Q: What does r2SCAN give for SrCa2Zn (P4mm)?
A: The zz component of the Sr electric-field-gradient tensor in its principal axis system is -1.44 ×10²¹ V/m², the EFG asymmetry parameter η at the Sr site is 0.00, the magnitude of the Sr quadrupole coupling constant is 10.6 MHz, the highest nuclear quadrupole resonance frequency of strontium is 1.77 MHz and the zz component of the Zn electric-field-gradient tensor in its principal axis system is 0.02 ×10²¹ V/m².